When Hf3ZrO8 [P-4m2] is calculated with RPBE, the calculated smallest direct gap is 4.462 eV. Experimentally, SnO2 (rutile, P42/mnm) has a band gap of 3.5 eV. We ran r2SCAN meta-GGA on fluorite-type SnO2 [Fm-3m] (remark: doubtful) and found that its calculated E_gap is 0.79 eV.